According to SevenNet-0 (machine-learned potential), Fe₅Ge [P3̄m1] has a Hill shear modulus of 40.99 GPa, a Hill-averaged Young's modulus of 111.3 GPa, a C11 of 213.5 GPa, a C12 of 101.1 GPa, a C13 of 80.40 GPa and a C33 of 223.3 GPa. At the PET-OMat-S (machine-learned potential) level, Cd₂Hg₂S₂SeTe [Amm2] shows a Hill shear modulus of 13.86 GPa, a Hill-averaged Young's modulus of 37.57 GPa, a highest phonon frequency at q = 0 for the cell used in the calculation of 225.7 cm^-1, an E_mix (ref. Cd₄S₂SeTe and Hg₄S₂SeTe, both Amm2) of 3.401 meV per atom, a Poisson's ratio ν_H in the Hill approximation of 0.356 and a longitudinal sound velocity v_l (polycrystalline) of 3.154 km s⁻¹. At the PET-OMat-S (machine-learned potential) level, Cr₂InCl₆ [P3̄1m] shows a Hill shear modulus of 7.68 GPa, a Hill-averaged Young's modulus of 20.43 GPa, a C11 of 40.68 GPa, a C12 of 19.94 GPa, a C13 of 13.67 GPa and a C33 of 20.31 GPa. At the SevenNet-l3i5 (machine-learned potential) level, MgPd₆Ga₈ [R3̄] shows a Hill shear modulus of 17.15 GPa, a Hill-averaged Young's modulus of 48.65 GPa, a C11 of 119.1 GPa, a C12 of 79.32 GPa, a C13 of 86.16 GPa and a C33 of 164.3 GPa.